r²SCAN run on IrMg2Ru3Si2 [P-4m2] finished: atomic volume = 13.2 Å3/atom
r2SCAN+U+rVV10 run on Cs2MgCrCl6 [C2/m] finished: atomic volume = 27.5 Å3/atom
r2SCANh run on Cd2MgO6W [R3] finished: calculated Eg^dir = 4.28 eV, crystallographic density Dx = 7.28 g/cc, ΔE vs. competing phases = 20 meV atom⁻¹
HSEsol run on O6RbTa2Tl [Fm-3m] finished: calculated band gap Eg = 1.63 eV
r2SCAN+U run on Al5CrH6O12 [Cm] finished: crystallographic density Dx = 3.26 g/cc, ΔE vs. competing phases = 11 meV atom⁻¹
r²SCAN run on BLiO2 [Cmc2_1] finished: crystallographic density Dx = 2.17 g/cc, ΔE vs. competing phases = 21 meV atom⁻¹, energy of cohesion = 5.90 eV/atom [experiment: BLiO2 (P21/c): density = 2.18 g/cm³]
DD-r2SCANH run on B2F7Na [P1] finished: excess of the smallest direct bandgap over the fundamental bandgap at the DD-r2SCANH level = 0.01 eV
r²SCAN run on Ca6Ni7 [R-3m] (remark: the magnetic order is undecided) finished: magnetic moment = 0.03 μB/atom
r²SCAN run on Cs2CuF6 [I4/mmm] finished: crystallographic density Dx = 4.14 g/cc, ΔE vs. competing phases = -45 meV atom⁻¹, energy of cohesion = 3.39 eV/atom
r2SCAN+rVV10 run on Be4MnNi2Ti [I4/mmm] finished: atomic volume = 10.0 Å3/atom
r2SCAN+U run on BaNaO4V [P-3m1] finished: ΔEf = -2.70 eV/atom
r²SCAN run on BaO6SrTcTi [F-43m] finished: ΔEf = -2.92 eV/atom